Computed values

- LuCuSi (P63mc), +1% biaxial strain in the (0001) plane: r²SCAN cell parameter a 4.151 Å, unit-cell parameter c 6.909 Å, density 8.586 g/cm³, ⟨dNN⟩ 2.560 Å, shortest bond length from Si to its first coordination sphere 2.436 Å, longest Si bond length in the first coordination shell 2.436 Å
- In2PdNi (P4/mmm), on the lattice of Mg2PdNi: r²SCAN ⟨dNN⟩ 2.682 Å, average distance from the In site to its 12 nearest neighbors 2.783 Å